## ScZr2Al (P4/mmm)
SevenNet-0 (machine-learned potential) results
remark: doubtful: it relaxed to a cell whose proportions differ from the given one's by over 8%
c44: 19.80 GPa
ν_VRH: 0.418

## MgO6Ti3 (R-3)
DFT (PBEsol) results
c44: 65.85 GPa
ν_VRH: 0.273
longitudinal wave velocity of the polycrystalline aggregate: 8.023 km/s
isotropic aggregate VS: 4.487 km/s
θD from elastic constants: 676.3 K

## As2BaCdCs2 (P-4m2)
PET-OMAD-S+D3(BJ) (machine-learned potential) results
c44: 5.73 GPa
ν_VRH: 0.329
longitudinal wave velocity of the polycrystalline aggregate: 2.633 km/s
isotropic aggregate VS: 1.329 km/s
θD from elastic constants: 136.9 K

## La5Ag4Cu (P4/mmm)
PET-MAD-S 1.6 (machine-learned potential) results
c44: 14.11 GPa
ν_VRH: 0.424
longitudinal wave velocity of the polycrystalline aggregate: 2.948 km/s
isotropic aggregate VS: 1.071 km/s
θD from elastic constants: 121.5 K

## Cu2Se4Si (I-42m)
PET-OMat-S (machine-learned potential) results
c44: 16.26 GPa
ν_VRH: 0.360
longitudinal wave velocity of the polycrystalline aggregate: 3.226 km/s
isotropic aggregate VS: 1.510 km/s
θD from elastic constants: 178.7 K

## Ta6Ni7 (R-3m)
MACE-MPA-0 (machine-learned potential) results
c44: 67.73 GPa
ν_VRH: 0.325
longitudinal wave velocity of the polycrystalline aggregate: 4.729 km/s
isotropic aggregate VS: 2.409 km/s
θD from elastic constants: 333.8 K

## MgNiTi (P4/nmm)
PET-OMat-S (machine-learned potential) results
c44: 50.61 GPa
ν_VRH: 0.257
longitudinal wave velocity of the polycrystalline aggregate: 5.274 km/s
isotropic aggregate VS: 3.016 km/s
θD from elastic constants: 397.1 K

## Ni5Au4 (I4/mmm)
EAM (force field) results
c44: 56.00 GPa
Γ-point frequency of the computational cell's topmost phonon branch: 211.4 cm-1
ν_VRH: 0.381
longitudinal wave velocity of the polycrystalline aggregate: 3.558 km/s
isotropic aggregate VS: 1.559 km/s
θD from elastic constants: 218.8 K

## Na2S3SeTa2 (P3m1)
PET-OMAD-S (machine-learned potential) results
c44: 40.35 GPa
ν_VRH: 0.243
longitudinal wave velocity of the polycrystalline aggregate: 4.566 km/s
isotropic aggregate VS: 2.659 km/s
θD from elastic constants: 335.1 K

## Y3Ir2RhZn3 (P-62m)
PET-OMAD-S (machine-learned potential) results
c44: 53.54 GPa
ν_VRH: 0.339

## LaIn6 (P4/nbm)
DFT (PBEsol) results
c44: 31.45 GPa
ν_VRH: 0.277
longitudinal wave velocity of the polycrystalline aggregate: 3.466 km/s
isotropic aggregate VS: 1.926 km/s
θD from elastic constants: 213.7 K

## MnAlSi (I4mm)
DFT (r2SCAN) results
c44: 209.0 GPa
ν_VRH: 0.179
longitudinal wave velocity of the polycrystalline aggregate: 8.773 km/s
isotropic aggregate VS: 5.484 km/s
θD from elastic constants: 788.6 K

## F6GaIn (R-3)
PET-MAD-S 1.6 (machine-learned potential) results
c44: 53.00 GPa
ν_VRH: 0.122
longitudinal wave velocity of the polycrystalline aggregate: 4.030 km/s
isotropic aggregate VS: 2.643 km/s
θD from elastic constants: 367.9 K

## ScAg8 (I4/mmm)
PET-OMat-S (machine-learned potential) results
c44: 35.33 GPa
ν_VRH: 0.389
longitudinal wave velocity of the polycrystalline aggregate: 3.538 km/s
isotropic aggregate VS: 1.509 km/s
θD from elastic constants: 193.0 K

## Fe3Ni3Pt (I4mm)
PET-OMat-S (machine-learned potential) results
remark: doubtful: it relaxed to a cell whose proportions differ from the given one's by over 8%
c44: 76.77 GPa
ν_VRH: 0.341
longitudinal wave velocity of the polycrystalline aggregate: 4.977 km/s
isotropic aggregate VS: 2.446 km/s
θD from elastic constants: 356.9 K

## Be2CdHgTe4 (I-4)
SevenNet-l3i5 (machine-learned potential) results
c44: 24.44 GPa
Γ-point frequency of the computational cell's topmost phonon branch: 381.1 cm-1
ν_VRH: 0.318
longitudinal wave velocity of the polycrystalline aggregate: 3.341 km/s
isotropic aggregate VS: 1.726 km/s
θD from elastic constants: 186.8 K

## Nb8V (I4/mmm)
SevenNet-0 (machine-learned potential) results
c44: 9.16 GPa
ν_VRH: 0.465

## Cs2K2CdAs2 (R-3m)
hybrid DFT (HSE06) results
c44: 3.71 GPa
ν_VRH: 0.315
longitudinal wave velocity of the polycrystalline aggregate: 2.554 km/s
isotropic aggregate VS: 1.328 km/s
θD from elastic constants: 125.3 K

## CdHg2Te5Zn2 (I-4m2)
PET-OMAD-S (machine-learned potential) results
c44: 22.72 GPa
ν_VRH: 0.337
longitudinal wave velocity of the polycrystalline aggregate: 3.083 km/s
isotropic aggregate VS: 1.530 km/s
θD from elastic constants: 161.4 K

## BiISr2 (R-3m)
PET-MAD-S 1.6 (machine-learned potential) results
c44: 14.95 GPa
ν_VRH: 0.228
longitudinal wave velocity of the polycrystalline aggregate: 2.803 km/s
isotropic aggregate VS: 1.663 km/s
θD from elastic constants: 158.7 K

## AgPdSn4 (P4/mmm)
PET-MAD-S 1.6 (machine-learned potential) results
c44: 6.49 GPa
ν_VRH: 0.417
longitudinal wave velocity of the polycrystalline aggregate: 3.203 km/s
isotropic aggregate VS: 1.207 km/s
θD from elastic constants: 140.7 K

## ILi2O6Y (R-3)
SevenNet-l3i5 (machine-learned potential) results
c44: 66.94 GPa
ν_VRH: 0.267
longitudinal wave velocity of the polycrystalline aggregate: 6.510 km/s
isotropic aggregate VS: 3.671 km/s
θD from elastic constants: 530.5 K

## Ca3PtAl3Sn2 (P-62m)
PET-MAD-S 1.6 (machine-learned potential) results
c44: 56.86 GPa
ν_VRH: 0.228
longitudinal wave velocity of the polycrystalline aggregate: 4.759 km/s
isotropic aggregate VS: 2.824 km/s
θD from elastic constants: 329.1 K

## Hf2SeTe3 (P-3m1)
MACE-MPA-0+D3(BJ) (machine-learned potential) results
c44: 16.61 GPa
ν_VRH: 0.176